According to PBEsol ΔSCF on r2SCAN+rVV10 geometries, an F atom (bonded to C; F-C 1.34 Å; one of 3 alike) of intact adsorbed hexafluoroacetylacetone (enol) on hydroxylated monoclinic HfO2(001), with 7.6 bridging OH per nm² (coverage 0.95 per nm²) (remark: not checked against measurements; at best metastable, as a reacted form is lower) has a core-level F 1s binding-energy shift (relative to F bonded to C in gaseous Hhfac, a mean over 3 such atoms) of -1.42 eV. According to PBEsol ΔSCF on r2SCAN+rVV10 geometries, an F atom (in F4Mo; bonded to Mo, and to Al of the surface; F-Mo 2.17 Å, F-surface Al 1.79 Å; one of 2 alike) of reacted MoF6 (split into F4Mo (on Al and N) and 2 × F (on Al)) on clean AlN(10-10) slab (coverage 1.08 × 10¹⁴ cm⁻²) (remark: not checked against measurements; other products may be lower; less sure, as electrons probably drifted into a level that the hole pulls down) has a core-level F 1s binding-energy shift (relative to F bonded to Mo in gaseous MoF6) of -2.43 eV. According to HSE06 ΔSCF on r2SCAN+rVV10 geometries, an F atom (bonded to Si of the surface; one of 2 alike) of reacted ClF3 (split into ClF (with no bond to the surface) and 2 × F (on Si)) on H-terminated 4H-SiC(0001) (one H per surface Si) (coverage 1.02 × 10¹⁴ cm⁻²) (remark: not checked against measurements; other products may be lower) has a core-level F 1s binding-energy shift (relative to F bonded to Cl in gaseous ClF3, a mean over 3 such atoms) of -2.42 eV. According to PBEsol ΔSCF on r2SCAN+rVV10 geometries, an F atom (in F5W; bonded to W; accepting an H bond from O; one of 4 alike) of the adsorbed product of the step O-H* + WF6 → O-WF5* + HF on hydroxylated (010) surface of β-Ga2O3 with OH densities of 5.8 nm⁻² (terminal) and 5.8 nm⁻² (bridging) (coverage 0.73 × 10¹⁴ cm⁻²) (remark: not checked against measurements; the product may have lower forms) has a core-level F 1s binding-energy shift (relative to F bonded to W in gaseous WF6) of -2.42 eV. According to PBEsol ΔSCF on r2SCAN+rVV10 geometries, an F atom (bonded to Si of the surface) of reacted XeF2 (split into Xe (with no bond to the surface), F (on Ge) and F (on Si)) on Si0.5Ge0.5(100) slab with one Si-bound OH and one Ge-bound H per dimer, alternating between the two sides of the row (coverage 0.82 × 10¹⁴ cm⁻²) (remark: not checked against measurements; one random arrangement of the alloy; other products may be lower) has a core-level F 1s binding-energy shift (relative to F bonded to Xe in gaseous XeF2) of -1.29 eV. According to r2SCAN ΔSCF on r2SCAN+rVV10 geometries, an F atom (bonded to C; one of 2 alike) of intact adsorbed CF2 on clean (111) surface of aluminum (coverage 0.91 × 10¹⁴ cm⁻²) (remark: not checked against measurements; at best metastable, as a reacted form is lower) has a core-level F 1s binding-energy shift (relative to F bonded to C in gaseous CF2, after adding the adsorbate-free surface's work function) of -5.82 eV, an initial-state part of the F 1s shift (relative to F bonded to C in gaseous CF2, after adding the adsorbate-free surface's work function) of -2.21 eV and a final-state (screening) part of the F 1s shift (relative to F bonded to C in gaseous CF2, after adding the adsorbate-free surface's work function) of -3.61 eV. According to HSE06 ΔSCF on r2SCAN geometries, the complex formed by a Si antisite on the Hf site and a substitutional F impurity at the O site (Si_Hf–F_O) in zircon-type HfSiO4 (charge +1, atom: F with 1 Si at 1.65 Å and 1 Hf at 2.44 Å, part of the defect) (remark: such values missed their lab check, which had only other elements) has a core-level F 1s binding-energy shift (relative to F on O's site at charge +1) of -0.91 eV. According to r2SCAN ΔSCF on r2SCAN+rVV10 geometries, an F atom (bonded to C; one of 6 alike) of intact adsorbed hexafluoroacetylacetone (enol) on clean (111) surface of rhodium (coverage 1.01 × 10¹⁴ cm⁻²) (remark: not checked against measurements) has a core-level F 1s binding-energy shift (relative to F bonded to C in gaseous Hhfac, a mean over 6 such atoms, after adding the adsorbate-free surface's work function) of -2.38 eV, an initial-state part of the F 1s shift (relative to F bonded to C in gaseous Hhfac, a mean over 6 such atoms, after adding the adsorbate-free surface's work function) of -0.31 eV and a final-state (screening) part of the F 1s shift (relative to F bonded to C in gaseous Hhfac, a mean over 6 such atoms, after adding the adsorbate-free surface's work function) of -2.07 eV.